Simulation summary

formula & symmetry & system & theory & remark & result \\
\hline
Hf$_{0.5}$Zr$_{0.5}$O$_2$ (polar orthorhombic Pca2₁) doped with Eu on 12.5% of the cation sublattice and charge-balanced by vacancies on 3.12% of O sites & - & fully relaxed, single Hf$_{14}$Zr$_{14}$Eu$_4$O$_{62}$ SQS & HSE & not checked against measurements; 4f levels left out & computed band gap (counting any defect levels) 5.30 eV \\
wurtzite ZnO & P63mc & Na on Zn's site next to interstitial Li, charge 0, atom: Na with 4 O at 2.13 to 2.26 Å and 1 Li at 2.41 Å, part of the defect & r²SCAN & - & ground-state Bader charge of Na 0.84 e \\
hydroxylated MgO(111), with 13.1 bridging OH per nm² & - & Zn atom (bonded to 2 C, and to O of the surface) of intact adsorbed ZnEt2, coverage 1.09 per nm² & r2SCAN+rVV10 & - & d$_{min}$(Zn–C) 1.99 Å; maximum bond distance r$_{max}$(Zn–C) 2.00 Å; distance from adsorbate Zn to the bonded surface O atom 2.13 Å; perpendicular height above the outermost heavy atom of the adsorbate-free substrate 2.1 Å \\
clean β-Ga$_2$O$_3$(010) surface & - & surface Ga atom (bonded to 4 O; 0.1 Å below the adsorbate-free surface's top heavy atom; one of 2 alike) beside reacted B2H6 (split into B2H5 (on O) and H (on Ga)), adsorbate coverage of 0.73 per nm² & r2SCAN+rVV10 & the surface is metastable, as it has a lower form; other products may be lower & d$_{min}$(Ga–O) 1.79 Å; maximum bond distance r$_{max}$(Ga–O) 2.01 Å \\
SiI(OCH$_3$)$_3$ + HI → SiI$_2$(OCH$_3$)$_2$ + CH$_3$OH (gas-phase protonolysis) & - & - & PBE0-D3(BJ)//ωB97X-D3(BJ) & - & heat of reaction ΔH at 298 K 31.6 kJ mol⁻¹ \\
β-ZrF$_4$ (100) facet & - & reaction Zr(PEt3)* + 4 F* → Zr vacancy + ZrF4(PEt3)(g) at a top Zr atom (originally bonded to 6 F), simulation cell with a 1.54 nm² cross-section parallel to the surface & r2SCAN+rVV10 & not checked against measurements & ΔE$_{des}$ of the etch product 4.36 eV \\
SiH$_3$N(CH$_3$)$_2$* → SiH$_2$N(CH$_3$)$_2$* + H* on Co/Si-terminated CoSi(100) with 4.3 preadsorbed PF$_3$ per nm² & - & 1.17 nm² of surface per periodic cell & r2SCAN+rVV10//rev-vdW-DF2 & the same calculation in rev-vdW-DF2 missed its lab check on clean surfaces' barriers; an adsorbed state may be short-lived; the slab's lower magnetic state isn't used & E$_a$ from the adsorbed reactant 0.08 eV \\
p(2×2)-reconstructed Ge(100) slab (initially adsorbate-free, tilted dimers) with HF added at an areal density of 1.6 nm⁻² & - & recoil ejection of GeF from the surface, one run with GeF recoiling as a unit at an initial 6.676 eV along the outward normal, bound to the surface by 3 Ge–Ge bonds, its Ge starting 1.68 Å below the uppermost atom, 1.28 nm² supercell at 0 K & r2SCAN molecular dynamics & - & peak restoring force on the GeF group 3.23 eV/Å; vertical displacement of GeF at maximum force 0.89 Å; angle between the GeF velocity and the surface normal at the moment of escape 36 deg; in-plane centre-of-mass kinetic energy of the GeF group as it comes free 0.34 eV; kinetic part of the GeF rovibrational energy at escape 0.06 eV; lattice kinetic energy as the departing GeF clears the slab 0.41 eV \\
(0001) surface of α-Al$_2$O$_3$, hydroxylated with 15.3 bridging OH per nm² & - & reaction O-H* + Zr(OMe)4 → O-Zr(OMe)3* + MeOH (first ligand exchange), calculated in a cell of 1.37 square nanometers & HSE06-D3(BJ)//r2SCAN+rVV10 & r2SCAN+rVV10 missed its lab check on barriers & barrier height ΔE‡ referenced to the adsorbed reactant state 0.33 eV; ΔE‡ relative to separated reactants -1.70 eV; reverse barrier from the adsorbed products 0.63 eV; overall ΔE‡ including the desorption step (greatest rise from any state to any that follows it) 0.69 eV \\
CH$_3$CH$_2$OH* dissociation to CH$_2$CH$_2$OH* + H* on CH$_2$CHCH$_2$/Mo(110) with 2.7 CH$_2$CHCH$_2$ species/nm² & - & 1.12 nm² of surface per periodic cell & rev-vdW-DF2 & - & transition-state C–H bond length for the bond being broken 1.47 Å; ν$_{imag}$ of the transition state (magnitude, slab frozen) 1092 1/cm; q$_{Bader}$(ads) at the TS -0.39 e; ZPVE correction to the forward barrier height -0.17 eV \\
*CH$_3$CNHCH$_3$ → *CH$_3$CNHCH$_2$ + *H on the Co/Si-terminated CoSi$_2$(110) facet & - & - & optB88-vdW//rev-vdW-DF2 & not checked against measurements & energy of reaction with all species adsorbed separately 0.02 eV \\
Mo(PF$_3$)$_6$ on silicon-terminated tetragonal MoSi$_2$(112) with a pre-existing N(CH$_3$)$_2$ coverage of 1.2 per nm² & - & 1.65 nm² of surface per periodic cell & rev-vdW-DF2 & - & Bader net charge Q$_{ads}$ -0.14 e; change in surface work function after adsorption 0.14 eV; ω$_{max}$ of the adsorbate (harmonic) 908 1/cm \\
atomic H adsorbed on Ni/Si-terminated NiSi(111) precovered with 5.2 CH3 per nm² & - & 1.16 nm² cell & rev-vdW-DF2 & - & shortest H–Ni bond length between adsorbate and surface 1.63 Å; shortest H–Si bond length between adsorbate and surface 1.69 Å \\
the aqueous oxidation of the Ge-H bond of GeH3-H by H2O2 with HCl & - & 3 further explicit waters, etchant at 1 mol/L, its parts already together, one-step oxidation & ωB97M-V/C-PCM//B3LYP-D4 & this method missed its lab check; the change with temperature is unreliable; B3LYP-D4 and ωB97M-V disagree, so the saddle may be misplaced; probably too high, as this functional overestimates saddles with a long O-O bond; ωB97M-V's barriers for Ge and SiGe are far above those from measured etch rates & decadic logarithm of the Eyring–Polanyi rate per bond in s⁻¹ at 80 °C with the pre-formed etchant complex at 1 mol dm⁻³ -8.1 \\
wurtzite gallium mononitride & P6$_3$mc, hexagonal & B at the Ga position neighboring Li in an interstitial position, charge +1, atom: N with 1 B at 1.68 Å, 3 Ga at 2.01 to 2.05 Å and 1 Li at 2.29 Å, 1.7 Å from the defect & r²SCAN & - & ground-state Bader charge of N -1.74 e; change in N Bader charge relative to the perfect crystal -0.13 e \\
rutile tin(IV) oxide & P4$_2$/mnm, tetragonal & Cu at the Sn position, defect charge -1, spin magnetic moment 2 μ$_B$ & PBEsol (partly with r2SCAN force constants) + T-matrix & not checked against measurements; the defect's scattering is probably a little low; a charged defect's resonance can depend on the cell's size; leaves out scattering by the defect's spin or reorientation & lowest-lying phonon scattering resonance frequency, phase-shift derived, sharp or broad 4.2 THz \\
a-GeS$_2$ & - & one Cl2 molecule, guest at the saddle point, in the migration bottleneck of one glass model, centred 2.29 Å from the nearest atom before gas insertion, tightest contact Cl to S 2.82 Å & r2SCAN+rVV10 & a learned potential made the glass; for the intact gas, which may also react with the glass & net charge of the molecule from Bader analysis -0.15 e; intramolecular bond distance 2.016 Å; largest shift in position of a host atom 0.68 Å; E$_{strain}$ (glass) 0.74 eV \\
bare Ir(111) & - & ordered monolayer of the alcohol C4H10O (R-OH → RO* + ½ H2, R = butyl), 4.49 molecules per nm², 2 per cell & rev-vdW-DF2 & this kind of calculation missed its lab check & film thickness from the topmost atom of the uncoated substrate to the topmost atom of the monolayer, ignoring hydrogen 5.7 Å \\
In vacancy near the Al$_2$O$_3$/cation-terminated In$_{0.5}$Ga$_{0.5}$As(001) interface & - & 9.3 Å into the In0.5Ga0.5As from interface 2, the lower cation-terminated (001) face of In0.5Ga0.5As against Al2O3, at a site bonded to 4 As & HSE & one site in one model; the defect moves or rebonds away from this site; this method missed its lab check & 115In isotropic hyperfine interaction at the main spin-bearing atom, charge state +2 2950.6 MHz \\
indium substituting for aluminum near the interface of amorphous Al$_2$O$_3$ on amorphous InGa$_3$Zn$_2$O$_8$ & - & 4-coordinated site (all O) in amorphous InGa$_3$Zn$_2$O$_8$, 0.0 Å away from interface 2 & HSE & one site in one model; a metastable level; this method missed its lab check & trap energy E$_T$ − E$_V$ for the +1/0 transition, with respect to the a-InGa$_3$Zn$_2$O$_8$ valence band 1.05 eV; trap level (+1/0) below E$_C$ of a-InGa$_3$Zn$_2$O$_8$ 1.81 eV; trap energy E$_T$ − E$_V$ for the +1/0 transition, with respect to the a-Al$_2$O$_3$ valence band 0.67 eV; trap level (+1/0) below E$_C$ of a-Al$_2$O$_3$ 4.76 eV \\
Mg-doped, O-deficient Pca2_1 ZrO$_2$ with Mg on 3.12% of cation sites and O vacancies on 1.56% (charge-compensating) plus 3.12% (uncompensated) of the O sites & - & fully relaxed, single Zr$_{31}$MgO$_{61}$ SQS & r2SCAN+rVV10 & - & average QTAIM atomic charge of Mg 1.77 e; average QTAIM atomic charge of Zr 2.61 e; average QTAIM atomic charge of O -1.35 e \\
Ni2Al3 & P-3m1 & Co migration by the vacancy mechanism, on Ni's site, paired with a vacancy of Ni & r²SCAN & - & transition-state cobalt magnetic moment 1.54 μ_B; relaxation volume at the saddle point 2.2 Å³; shortest Co-Al interatomic distance at the saddle point 2.29 Å; shortest Co-Ni interatomic distance at the saddle point 2.79 Å \\
initially bare m-WO$_3$(001) after substitution of 0.9 O/nm² by 2 F per O removed & - & simulation cell with a 1.08 nm² cross-section parallel to the surface & rev-vdW-DF2//r2SCAN+rVV10 & - & shift of the vacuum level from the unmodified surface, relative to the potential deep in the slab 0.25 eV \\
O vacancy with added SH near the a-HfO$_2$/a-In$_2$O$_3$ interface & - & a-In$_2$O$_3$ side of interface 1, d = 0.6 Å & HSE & one site in one model; a lower state of another sort isn't counted; a lower structure may be missing; the passivant doesn't stay bonded at the defect; includes a wider rearrangement of the stack; its depth differs with its charge; not checked against measurements & energy gain upon attaching a gas-phase SH radical (E$_F$ − E$_{VBM}$ = 0 in amorphous In$_2$O$_3$) 7.98 eV; E$_{bind}$ relative to a free SH radical (E$_F$ = E$_V$ + E$_g$/2 in amorphous In$_2$O$_3$, positive if exothermic) 3.91 eV \\
bare Ta(110) & - & W atom (in Cl4W; bonded to 4 Cl, and to 4 Ta of the surface) of the adsorbed product of the step WCl5 → WCl4* + Cl*, coverage 0.81 per nm² & PBEsol ΔSCF on r2SCAN+rVV10 geometries & its lab check passed, but had no case like this; its calibration, in a metal, may not carry over; the product may have lower forms; less sure for a transition metal in a compound & W 4f7/2 binding energy (referenced to the Fermi level, calibrated to one measured line) 31.14 eV \\
bromine-modified monoclinic ZrO$_2$($\bar{1}$11) (formerly bare, O substituted by 2 Br, 5.3 per nm²) & - & recoil ejection of ZrBr2 from the surface, E$_{recoil}$ = 12.04 eV applied to ZrBr$_2$ as a whole along the outward surface normal, 2 Zr-O and 2 Zr-Br surface bonds, Zr 1.93 Å below the topmost atom, 1.33 nm² cell, 0 K, single trajectory, desorbing fragment = kicked atoms and any ligands dragged along, minus those lost & r2SCAN molecular dynamics & may be off, as the trajectory didn't conserve energy well & restoring force on the departing fragment at 167.42 fs -3.36 eV/Å; restoring force on the departing fragment at 202.58 fs -0.57 eV/Å; restoring force on the departing fragment at 245.78 fs -1.13 eV/Å; restoring force on the departing fragment at 292.1 fs 0.10 eV/Å \\
hafnon (hafnium(IV) silicate) & - & Cl at the O position neighboring an O monovacancy, in the lowest-energy configuration along its migration path & DD-r2SCAN & not checked against measurements & lowest of the three principal elastic dipole components, charge +1, Fermi level pinned to the VBM (positive = lattice dilation) -2.8 eV; elastic dipole tensor, middle principal component, q = +1, E$_F$ at VBM, positive if the defect expands the lattice 5.5 eV; largest principal value of the elastic dipole tensor in charge state +1 with the Fermi level at the VBM (positive for lattice expansion) 24.1 eV \\
the reaction 2/3 ScSi(s) + SiH2Cl2(g) → 2/3 ScCl3(s) + 5/3 Si(s) + H2(g) & - & - & rev-vdW-DF2 & not checked against measurements & reaction energy (electronic) -1.97 eV; reaction Gibbs energy at 200 °C with all gaseous species at partial pressures of 1 bar -1.72 eV; reaction Gibbs energy at 300 °C with all gaseous species at partial pressures of 1 bar -1.66 eV; reaction Gibbs energy at 400 °C with all gaseous species at partial pressures of 1 bar -1.61 eV \\
SiCN etching in water (cluster Si(CH$_3$)(NH$_2$)$_2$-NHSiH$_3$, Si-N bond broken by 2 HF) & - & associative route in 1 M pre-associated etchant with 3 extra explicit solvent waters & ωB97M-V/SMD//B3LYP-D4 & this method missed its lab check; in ωB97M-V/SMD it lies below a neighboring minimum, so is no barrier from that side & Gibbs free energy change at 25 °C from the separated reactants to transition state 1 (Si-F bond-forming step) -5.1 kJ mol⁻¹; Gibbs free energy change from the isolated reactants to the second transition state (involving 2 H transfers) at 25 °C -41.2 kJ mol⁻¹ \\
P42/nmc tetragonal Hf$_{0.5}$Zr$_{0.5}$O$_2$ containing 6.25% aluminum and 6.25% tantalum on the metal sites & - & film constrained in plane to the (001) net of the polar phase, biaxially strained by 0%, own lowest-energy orientation, alloy modeled by one Hf$_{14}$Zr$_{14}$Al$_2$Ta$_2$O$_{64}$ SQS & GGA-PBEsol & the same calculation in r2SCAN+rVV10 missed its lab check; the tetragonal cell is distorted, and is tetragonal only on average & ε$_r$^S (static, mean) 33.1; static permittivity normal to the film at fixed strain, with its fourfold axis in the film's plane 39.2; smallest principal value of ε$_r$^S (static) 19.3; second-largest principal static permittivity at constant strain 38.3; highest principal component of the static clamped-strain permittivity 41.8 \\
amorphous In-Ga-Zn-O (In:Ga:Zn = 3:1:1) & - & O atom (neighbours Ga at 1.90 Å (which has 4 O), Zn at 2.01 Å (4 O), In at 2.17 Å (5 O), In at 2.28 Å (6 O)), non-defective cell, melt-quench realization 6 & LAK ΔSCF on r2SCAN geometries & not checked against measurements; a learned potential made the glass & O 1s chemical shift in binding energy, referenced to the average of all O sites in the defect-free film 0.45 eV \\
conversion of 5 gaseous Ti(N(CH$_3$)$_2$)4 and 3 gaseous SiH$_3$CH$_3$ into solid Ti$_5$Si$_3$, 20 gaseous CH$_3$NCH$_2$, 13 gaseous H$_2$ and 3 gaseous CH$_4$ & - & - & ωB97M(2) with measured sublimation enthalpies and rev-vdW-DF2's formation energy of the solid & the same calculation in ωB97M-V missed its lab check & enthalpy of reaction at 298 K 21.57 eV \\